Calculated properties

| Compound | Space group | System | Theory | Remark | Result |
|---|---|---|---|---|---|
| a 2-atom Ru cluster on TiN(111), with a full layer of F in the places of the next N | - | lowest form found, including any reaction with the surface | RPBE | the same calculation in r2SCAN+rVV10 missed its lab check; it reacts with the surface, and a lower structure may well be missing; an idealized termination | E_b/n relative to isolated adatoms (positive = attractive) 1.15 eV; energy per atom relative to the bulk metal 2.90 eV; mean adsorption energy per atom relative to free atoms (positive = exothermic) 3.07 eV |
| reaction Mo((CH3)3CN)2(N(CH3)2)2* → Mo((CH3)3CN)2(CH3NCH2)(N(CH3)2)* + H* on Mo(110) precovered with 11.4 Si per nm² | - | in-plane cell area 1.75 nm² | RPBE//rev-vdW-DF2 | the surface itself rearranges; the barrier may be too high, as the path starts above the reactants' lowest state; the reactant is unbound in this method, so this means little | activation barrier relative to the adsorbed reactant 1.10 eV |
| the gas-phase reaction MoOF3 + NH3 → MoOF2(NH2) + HF | - | - | r²SCAN-D4//PBE0-D3(BJ) | not checked against measurements; the saddle lies below the separated products; the barrier from the reactants' complex may be much higher | enthalpy of activation at 298 K (one step, relative to separated reactants) 14.7 kJ/mol |
| LaNi2Si | R-3m | - | r²SCAN + spin-orbit coupling | not checked against measurements | ρ₀λ product along a (constant mean free path approximation) 9.28 ×10⁻¹⁶ Ω m²; ρ₀λ product along c (constant mean free path approximation) 26.2 ×10⁻¹⁶ Ω m²; direction-averaged ρ₀λ product (constant mean free path approximation) 11.8 ×10⁻¹⁶ Ω m² |
| amorphous phase of HfO2 | - | reaction Hf-O + H2 → Hf-H + H-O of one molecule with one Hf-O bond, at one representative 2.17 Å Hf–O bond, attacked Hf coordinated by 7 O, leaving O by 4 Hf at 101°, 106° and 130° to that bond | PBE0-D3(BJ) on r²SCAN+rVV10 geometries | the same calculation in r2SCAN+rVV10 missed its lab check on reaction energies; a learned potential made the glass; other bonds change too; the search is unsure in glasses with a metal; the attacked bond doesn't fully break | energy of reaction from the separated gas molecule and glass, negative when energetically favored 1.89 eV |
| borosilicate glass with four B to 15 Si (modelled as Si30B8O72) | - | reaction Si-O + HF → Si-F + H-O of one molecule with one Si-O bond, at one 1.63 Å bond picked as typical, with the attacked Si bonded to 4 O, and the leaving O to 2 Si at an angle of 126° to the bond | r²SCAN+rVV10 | the glass is a bond-switching model; the highest of 2 saddles | calculated E_g (Γ point, TS) 6.10 eV |
| adlayer of atomic Si on Si/Ti-terminated C54-TiSi2(131) (axes a < b < c) | - | in-plane cell area 1.11 nm² | RPBE//rev-vdW-DF2 | not checked against measurements | adsorbate formation energy averaged over the layer, 0.9 nm⁻², with chemical potentials set by SiH4(g) and H2(g) -0.61 eV; adsorbate formation energy averaged over the layer, 2.7 nm⁻², with chemical potentials set by SiH4(g) and H2(g) -0.54 eV; adsorbate formation energy averaged over the layer, 8.1 nm⁻², with chemical potentials set by SiH4(g) and H2(g) -0.14 eV; adsorbate formation energy averaged over the layer, 10.9 nm⁻², with chemical potentials set by SiH4(g) and H2(g) -0.12 eV; adsorbate formation energy averaged over the layer, 13.6 nm⁻², with chemical potentials set by SiH4(g) and H2(g) -0.10 eV; adsorbate formation energy averaged over the layer, 16.3 nm⁻², with chemical potentials set by SiH4(g) and H2(g) 0.02 eV |
| otherwise clean Ge(001)-2×1 | - | reaction BH2* → BH* + H* (decomposition of an adsorbed fragment; the group's H moves to a surface Ge atom that is three or more bonds from its site, and its B atom bonds to a surface Ge atom that is two bonds from its site) at the two atoms of one dimer (Ge-BH2 and Ge-H), 2.56 nm² cell | r²SCAN+rVV10 | not checked against measurements; a state with two lone dangling bonds may have a lower, spin-polarized form; the surface rearranged as it relaxed | energy change of the reaction 0.47 eV |
| SF6 adsorbed on α-cristobalite SiO2(101) with 4.9 Si-CH3 per nm² | - | coverage 0.61 per nm², intact | ωB97M-V//r²SCAN+rVV10 | not checked against measurements | adsorption energy E_ads (negative = exothermic) -0.21 eV |
| InGaZnO4 (amorphous) | - | O atom (neighbours Ga at 2.02 Å (which has 5 O), In at 2.08 Å (5 O), In at 2.10 Å (5 O), Zn at 2.40 Å (5 O); 2.55 Å from the defect) at an O vacancy holding one H (charge -1; as H on metal; the missing O was bonded to 1 In, 1 Ga and 1 Zn; nearest metals In at 1.6 Å, Ga at 1.7 Å, Zn at 2.5 Å, Zn at 2.7 Å and Ga at 3.7 Å) | LAK ΔSCF on r²SCAN geometries | not checked against measurements; a learned potential made the glass; metals trap two of the electrons, and in HSE06 such forms are almost never as stable as charge +1; without the cell's charged background, about 0.2 eV higher per unit of positive charge | O 1s core-level shift (CLS) from the mean O binding energy in the pristine film -0.52 eV |
| diffusion of the Ni self-interstitial along the coincidence interface of NiAl(110) with Ru(0001) | - | matched at 8:15 surface cells, rotated by 30°, Ru strained by -0.2% and -2.2% | PBEsol | the same calculation in r2SCAN missed its lab check; an idealized interface; a path might leave an antisite behind; may depend on the cell's width | excess migration barrier over bulk for the easiest direction 0.91 eV; migration barrier in the easiest direction minus the bulk's, plus the segregation energy -1.07 eV |
| β-Si3N4(0001) with 6.0 OH and 6.0 NH per nm² | - | etch step (*N)2(*NH)SiF + HCl(g) → (*N)(*NH)SiClF + *NH (HCl breaking the Si-N back bond (to *N)), 1.50 nm² cell | r²SCAN+rVV10 | one edge is a state of the slab's back; the surface is metastable, as it has a lower form | calculated initial thin-slab band gap including surface states 4.62 eV; calculated electronic gap of the thin slab model with surface-bound products, counting surface states 4.40 eV |
| non-crystalline Al2O3 with 7.2 surface OH groups per square nanometer | - | reaction O-H* + Mo(NMe2)4 → O-Mo(NMe2)3* + HNMe2 (Mo(NMe2)4 = tetrakis(dimethylamido)molybdenum) at a full inhibitor layer of (dimethylamino)trimethylsilane (bound by SiMe3(NMe2) + H* → SiC3H9* + C2H7N; 2.7 per nm²), less one molecule per cell,, A = 1.11 nm² per cell | r²SCAN+rVV10 | not checked against measurements; one patch of a glass that a learned potential made; the slab has a lower form | ΔE_rxn (separated reactants → adsorbed products) -0.78 eV; reaction energy between isolated reactants and isolated products -0.53 eV |
| [Ce(H3SiO4)(H2O)7]2+ in water | - | dodecahedral, doublet, ligand bound by 1 O, protonated at O ×3; ligand, in any protonation state: silicate | B3LYP-D4/C-PCM with no outer waters | - | distance from the most positive H to its bonded O atom 0.970 Å; vibrational zero-point energy 558.9 kJ/mol; CN(Ce) 8 |
| single Mo adatom at a close-packed step of Ir(100) | - | - | transition-state theory on RPBE with r²SCAN+rVV10's prefactor | the same calculation in r2SCAN+rVV10 missed its lab check on barriers | hop frequency per pathway along the bottom of the step at 25 °C 1.4e-06 s⁻¹; hop frequency per pathway along the bottom of the step at 100 °C 0.0078 s⁻¹; hop frequency per pathway along the bottom of the step at 250 °C 150 s⁻¹; hop frequency per pathway along the bottom of the step at 400 °C 36000 s⁻¹ |
| phi-AgIn2 | - | after r2SCAN structural relaxation | r²SCAN + Boltzmann transport with a constant mean free path | not checked against measurements | transverse Lorentz-force magnetoresistance Δρ/ρ (mean over three axes, B × MFP = 100 T nm) 3.5 %; transverse Lorentz-force magnetoresistance Δρ/ρ (mean over three axes, B × MFP = 1000 T nm) 75 %; orbital contribution to the longitudinal magnetoresistance at Bλ = 100 T nm, averaged over x, y and z 2.1 %; orbital contribution to the longitudinal magnetoresistance at Bλ = 1000 T nm, averaged over x, y and z 33 % |